First-principles data

DFT-HSE06 run on GaPTe₂ in R3̄m finished: calculated band gap = 0.0 eV
rVV10 run on ZrMo2Te6 in P-31m finished: density of states within about 0.2 eV of the Fermi level = 0.634 states/eV per atom
DFT-r2SCAN run on Ti-Ag-Al compound Ti₂AgAl₃ in Cmmm (remark: without LO-TO splitting) finished: highest zone-center phonon = 343 cm⁻¹
DFT-PBEsol run on VFeO₃ (vanadium iron oxide) in R3 finished: density of states within about 0.2 eV of the Fermi level = 0.862 states/eV per atom, spin polarisation near the Fermi level = 8.96 %, shear modulus (Hill average) = 56.10 GPa, Young's modulus (Hill average) = 152.2 GPa, largest spin moment on one atom = 3.089 μB, Poisson's ratio (Hill average) = 0.357